Computed values

## amorphous SiO2 with 4.1 OH per nm², tetrakis(dimethylamido)hafnium adsorbed on a full inhibitor layer of tris(dimethylamino)(methyl)silane (bound by SiMe(NMe2)3 + H* → SiC5H15N2* + C2H7N; 1.4 per nm²), less one molecule per cell,, 1.45 nm² cell
transition-state theory on rev-vdW-DF2//r²SCAN+rVV10 results
remark: not checked against measurements; one patch of a glass that a learned potential made; the slab has a lower form; with estimated vibrations
k_B T² d ln k_des/dT for molecular desorption at 250 °C: 1.02 eV
base-10 logarithm of the rate constant for desorption of the intact molecule in s⁻¹ at 150 °C: 7.0
base-10 logarithm of the rate constant for desorption of the intact molecule in s⁻¹ at 250 °C: 9.3
base-10 logarithm of the rate constant for desorption of the intact molecule in s⁻¹ at 350 °C: 10.9